MnPt5P (P4/mmm), neutral Mn vacancy, 28-atom cell, from the pure elements
functional: AM05
remark: doubtful: it includes the strain energy of another functional's geometry
energy of formation: 2.5 eV

rhombohedral Zr4S3OH4Br4 (R3m)
functional: SevenNet-l3i5+D3(BJ) (machine-learned potential)
formation energy per atom: -1.4 eV atom⁻¹